DFT results

Calculations on monoclinic ordered Cd$_{0.75}$Hg$_{0.25}$S$_{0.75}$Se$_{0.25}$ in Pm (+3% [001] uniaxial strain) with DFT-PBEsol (remark: doubtful: the gap is so narrow that the bands may be inverted) yield a hole eff. mass (directional harmonic avg.) of 0.123 m_0.
With BLYP, we obtain for hexagonal ordered YIn$_{0.5}$Ga$_{0.5}$O$_3$ in P$\bar{6}$m2 (in the Sc$_2$InGaO$_6$ lattice) a hole eff. mass (directional harmonic avg.) of 1.290 m_0.